Simulation summary

Task: estimate the r2SCAN meta-GGA result for CaP2Pt (space group No. 10).
Answer: unscreened Drude plasma frequency ħω_p 2.17 eV, smallest principal Drude plasma energy ħω_p 1.38 eV, energy of the lowest plasmon mode 16.64 eV, solar absorptance at zero transmittance 62 %, T_vis of a 10 nm film 32 % and energy width ΔE of the hyperbolic window 0.00 eV

Task: estimate the r2SCAN meta-GGA result for In2OY6 (space group No. 225).
Answer: unscreened Drude plasma frequency ħω_p 2.27 eV, energy of the lowest plasmon mode 12.92 eV, plasmonic quality factor −ε1/ε2 at 633 nm 0.09, solar absorptance at zero transmittance 48 %, T_vis of a 10 nm film 31 % and average interband ε₂ between 800 and 2500 nm 27

Q: What does r2SCAN meta-GGA give for Ca2GeNi4Si3 (space group No. 115)?
A: The unscreened Drude plasma frequency ħω_p is 5.05 eV, the smallest principal Drude plasma energy ħω_p is 3.69 eV, the energy of the lowest plasmon mode is 16.48 eV, the plasmonic quality factor −ε1/ε2 at 633 nm is 0.80, the solar absorptance at zero transmittance is 35 % and the T_vis of a 10 nm film is 41 %.

Q: What does r2SCAN meta-GGA give for Au3MgPd3 (space group No. 176)?
A: The unscreened Drude plasma frequency ħω_p is 4.72 eV, the smallest principal Drude plasma energy ħω_p is 4.02 eV, the plasmonic quality factor −ε1/ε2 at 633 nm is 0.49, the solar absorptance at zero transmittance is 34 %, the T_vis of a 10 nm film is 29 % and the energy width ΔE of the hyperbolic window is 0.00 eV.

Q: What does r²SCAN+rVV10 give for Bi4In (space group No. 12)?
A: The unscreened Drude plasma frequency ħω_p is 5.20 eV, the smallest principal Drude plasma energy ħω_p is 3.88 eV, the energy of the lowest plasmon mode is 12.84 eV, the plasmonic quality factor −ε1/ε2 at 633 nm is 1.3, the solar absorptance at zero transmittance is 19 % and the T_vis of a 10 nm film is 19 %.

Task: estimate the r2SCAN meta-GGA result for Ca2Ir2La3 (space group No. 12).
Answer: unscreened Drude plasma frequency ħω_p 2.50 eV, smallest principal Drude plasma energy ħω_p 2.09 eV, energy of the lowest plasmon mode 11.06 eV, plasmonic quality factor −ε1/ε2 at 633 nm 0.27, solar absorptance at zero transmittance 44 % and T_vis of a 10 nm film 36 %

Q: What does r2SCAN meta-GGA give for Ga2Mg5Sn2 (space group No. 64)?
A: The unscreened Drude plasma frequency ħω_p is 4.88 eV, the smallest principal Drude plasma energy ħω_p is 3.26 eV, the energy of the lowest plasmon mode is 12.85 eV, the plasmonic quality factor −ε1/ε2 at 633 nm is 0.93, the solar absorptance at zero transmittance is 24 % and the T_vis of a 10 nm film is 17 %.

Task: estimate the r2SCAN meta-GGA result for inverse perovskite InLu3N.
Answer: unscreened Drude plasma frequency ħω_p 3.38 eV, energy of the lowest plasmon mode 0.78 eV, onset of interband transitions 1.22 eV, transparency window width above the plasmon energy 0.44 eV, solar absorptance at zero transmittance 53 % and T_vis of a 10 nm film 21 %